First-principles data

Q: What does vdW-DF2 give for MgY2Zn (P4/mmm)?
A: The elastic Debye temperature is 251.0 K.

Q: What does TASK give for Ba2AgAuSb2 (P-6m2)?
A: The calculated band gap is 0.0 eV.

Task: estimate the PBEsol result for BaIrSiO6 (P312) (+1% axial strain in the [11-20] direction) (remark: doubtful; without LO-TO splitting).
Answer: highest zone-center phonon 734 cm⁻¹

Task: estimate the vdW-DF2 result for Ta2ZnGa3 (R-3m).
Answer: density of states within about 0.2 eV of the Fermi level 0.292 states/eV per atom

Q: What does rVV10 give for In2Se5S (P1)?
A: The volume is 29 Å³ per atom.

Q: What does PBEsol give for Nb4SnC2P (P-6m2)?
A: The formation energy is -0.7 eV per atom.

Task: estimate the r2SCAN result for Ti6HfNb2In3 (Cmmm) ((001)-plane biaxial strain: +1.2%).
Answer: longest distance from Ti to its first shell of neighbours 3.481 Å and strain normal to the (001) plane -1.406 %

Task: estimate the PET-OMat-S (machine-learned potential) result for YCrO3 (R-3c) (remark: not the ground state).
Answer: volume 11 Å³ per atom

Task: estimate the r2SCAN result for CaMgAg (I4mm).
Answer: resistivity from phonons at 300 K (in the basal plane) 13.44 μΩ cm, resistivity from phonons at 300 K (along c) 17.21 μΩ cm, electron-phonon coupling constant λ 0.307 and electrons' mean free path at 300 K 11.60 nm

Q: What does r2SCAN give for V2B (I4/mcm)?
A: The formation energy is -0.6 eV per atom.

Task: estimate the PET-MAD-S 1.6 (machine-learned potential) result for Ta2SiGe3 (P3m1) (remark: doubtful: it relaxed to a cell whose proportions differ from the given one's by over 8%).
Answer: volume 22 Å³ per atom

Q: What does MACE-MPA-0 (machine-learned potential) give for Ba5CaSr2Ta4O18 (P-6)?
A: The highest zone-centre vibration of the computed cell is 785.3 cm⁻¹.

Q: What does HSE06 give for Rh7Pt (Fm-3m)?
A: The calculated band gap is 0.0 eV.

Task: estimate the LDA result for Ta2WRu (Fm-3m).
Answer: calculated band gap 0.0 eV

Q: What does M11 give for GaAl3As2PSb (Pm) ((001)-plane biaxial strain: +0.5%)?
A: The calculated smallest direct gap is 4.979 eV.

Q: What does HISS give for Sr3VPO8 (R3m)?
A: The electron effective mass is 4.60 electron masses.